Simulation summary

TASK gives an O vacancy near the interface between amorphous Al2O3 and bixbyite In2O3(001), Al2O3 on top (5.2 Å deep in the a-Al2O3 layer measured from interface 1, bonded to 3 Al) (remark: one site in one model; shallow levels aren't counted; the defect moves or rebonds away from this site; a nearby site is lower; a lower state of another sort isn't counted; a lower structure may be missing) a stable charge with the Fermi level at the VBM of bixbyite In2O3 of 2 e and a stable charge with the Fermi level at the CBM of bixbyite In2O3 of 1 e.